Simulation summary

1. pyrochlore Ge2In2O7, +1.5% biaxial strain in the (111) plane: GLLB-SC (remark: doubtful) hole mass (harmonic mean over directions) 2.057 m_e
2. CS2 (P42/mnm), at 1.5 GPa: LDA (remark: doubtful) hole mass (harmonic mean over directions) 0.689 m_e
3. Ba2LaO6Ta (R-3), -0.75% uniaxial strain along [1-100]: HSE06 (remark: doubtful) hole mass (harmonic mean over directions) 1.627 m_e
4. Ba5Bi2OTe (P4/mmm): r²SCAN hole mass (harmonic mean over directions) 0.232 m_e, shear modulus (Hill average) 19.38 GPa, Young's modulus (Hill average) 48.60 GPa, elastic constant C11 64.83 GPa, elastic constant C12 19.83 GPa
5. C2N2O6S2 (C2/c), at 6 GPa: rVV10 (remark: doubtful) hole mass (harmonic mean over directions) 4.555 m_e
6. AuBr2CsI (I4/mmm): r²SCAN hole mass (harmonic mean over directions) 0.268 m_e, shear modulus (Hill average) 4.17 GPa, Young's modulus (Hill average) 11.25 GPa, elastic constant C11 23.72 GPa, elastic constant C12 11.61 GPa, elastic constant C13 2.33 GPa
7. C12H12N2S2 (P-1), at 3 GPa: r2SCAN+rVV10 hole mass (harmonic mean over directions) 1.511 m_e
8. orthorhombic SeSn (Pnma), -0.75% uniaxial strain along [001]: rev-vdW-DF2 hole mass (harmonic mean over directions) 0.261 m_e, energy relative to the unstrained cell 0.134 meV/atom, uniaxial stress, positive in tension -0.188 GPa [measured: unstrained SeSn (orthorhombic, Pnma): hole mass = 0.15 m_e (density-of-states)]